Simulation summary

r2SCAN meta-GGA predicts that HgSb₂ (P3̄m1) has a magnetic moment per atom of 0.00 μB/atom.
r2SCAN meta-GGA gives KMgBi (P4/nmm) an average volume per atom of 33.5 Å3/atom.
r2SCAN meta-GGA predicts that Ti₈CN₂ (C2/m) has a shear modulus G of 89 GPa and a Young's modulus of 227 GPa.
r2SCAN+U predicts that Ba₂CuO₃ (Immm) has a shear modulus G of 41 GPa and a Young's modulus of 107 GPa.